Within rev-vdW-DF2, Rh(EtCp)(chd) adsorbed on Rh(111) precovered with 10.2 H per nm² (1.57 nm² cell, chd: 1,3-cyclohexadiene) is found to have a shortest C-Rh distance (adsorbate C, surface Rh) of 2.31 Å, a longest intra-adsorbate C-C bond length of 1.54 Å and a longest rhodium-carbon bond length in the adsorbate of 2.38 Å.